{"compound": "first intermediate of aqueous H2O2-driven oxidation of the Ge-Si bond of GeH2(SiH3)-SiH3, a SiGe cluster model", "system": "6 further explicit waters, etchant at 1 mol/L, multistep oxidation; at this point: with the bond whole", "method": "ωB97M-V/SMD//B3LYP-D4", "Wiberg bond index (WBI) for the Ge-Si bond to the departing group": 0.93, "IAO net charge q(Ge) of the central atom [e]": 0.01, "leaving Si atom charge (IAO) [e]": 0.54}
{"compound": "isolated Cu adatom on Al(111) under 3% biaxial tensile strain", "method": "transition-state theory on r²SCAN+rVV10", "remark": "not checked against measurements; only a scale, as the barrier is under 3 kT", "Γ_hop per path in the easiest direction at 25 °C [s⁻¹]": 4e+11, "Γ_hop per path in the easiest direction at 100 °C [s⁻¹]": 5.9e+11, "Γ_hop per path in the easiest direction at 250 °C [s⁻¹]": 9.2e+11, "Γ_hop per path in the easiest direction at 400 °C [s⁻¹]": 1.2e+12}
{"compound": "4H-SiC", "space_group": "P6_3mc, No. 186", "system": "chlorine dopant on a carbon site next to a vanadium dopant on a silicon site, 4H polytype, charge +1, spin 3/2, on the quasi-cubic site of C and the quasi-cubic site of Si, about Cs symmetry, nucleus: Cl with 3 Si at 2.24 to 2.55 Å and 1 V at 2.35 Å, part of the defect, 2.35 Å from the atom with the most spin", "method": "HSE06", "remark": "the isotropic part lacks core polarization; in a test radical the isotropic part was over 25% off the all-electron value", "isotropic part of the ³⁵Cl hyperfine interaction [MHz]": 25.3, "A_aniso(³⁵Cl) (A∥ = A_iso + 2A_aniso) [MHz]": 0.66}
{"compound": "aminated m-HfO2(001) bearing 3.8 μ-NH2 and 3.8 μ-OH per nm²", "system": "one impact of a neutral 25 eV Ar atom, normal impact, aimed 0.1 Å from the top Hf atom, perpendicular distances of the path 1.90 Å to H 1.2 Å above the top and 1.82 Å to N 0.4 Å above the top, slab temperature 0 K, depth zero at the host's highest atom, positive into the slab, negative above", "method": "r²SCAN molecular dynamics", "remark": "one trajectory, not a mean", "nearest-neighbor distance of the projectile at t = 37.6 fs [angstrom]": 1.91, "nearest-neighbor distance of the projectile at t = 46.6 fs [angstrom]": 2.47, "nearest-neighbor distance of the projectile at t = 55.6 fs [angstrom]": 2.59, "nearest-neighbor distance of the projectile at t = 64.6 fs [angstrom]": 2.79, "nearest-neighbor distance of the projectile at t = 73.6 fs [angstrom]": 3.21, "nearest-neighbor distance of the projectile at t = 82 fs [angstrom]": 3.45}
{"compound": "Ta(CH3)3Cl2* + H* → Ta(CH3)2Cl2* + CH4* on Al3Ta(110) (Al termination, precovered with 17.2 H per nm²)", "system": "supercell area of 1.4 nm²", "method": "RPBE//rev-vdW-DF2", "remark": "the surface itself rearranges; the layer rearranges into a higher form than its reference, and a lower one may exist; the barrier may be too high, as the path starts above the reactants' lowest state; the search may have missed a lower arrangement of the layer; may include a further rebuilding of the surface", "activation energy relative to the separately adsorbed reactants [eV]": 2.25}
{"compound": "heavily doped ZnSe (F-43m) with 3.12% substitution of Se by Br ([Br] = 6.9×10²⁰ cm⁻³)", "system": "neutral dopants in a periodic supercell, undoped r2SCAN lattice parameters", "method": "r2SCAN", "remark": "not checked against measurements", "SOC correction to E_F − E_C in a rigid-band model of the pristine host at equal electron density [eV]": 0.002}
{"compound": "the reaction CH3CCHCCH2* → CH2CCHCCH2* + H* on Al/Cu-terminated η2-CuAl(001) (axes b < c < a)", "method": "rev-vdW-DF2", "r(C···H) of the scissile bond in the transition structure [angstrom]": 1.69, "transition-state imaginary-mode wavenumber with immobile slab atoms, sign dropped [cm⁻¹]": 952, "q_ads(TS), net Bader charge [e]": -2.60, "zero-point energy correction to the forward activation energy [eV]": -0.20}
{"compound": "water attack on cluster-modeled SiGe (GeH2F-SiH3) with Ge-Si bond rupture in aqueous solution", "system": "microsolvated by 3 additional waters, in pure water, direct adduct-free channel", "method": "LC-ωPBE-D3(BJ)/SMD//B3LYP-D4", "remark": "this method missed its lab check; the change with temperature is unreliable; ωB97M-V's barriers for Ge and SiGe are far above those from measured etch rates", "log10 of the reaction rate per bond in 1/s from the Eyring equation for pure water at 80 °C": -13.7, "log10 of the reaction rate per bond in 1/s from the Eyring equation for pure water at 160 °C": -10.2}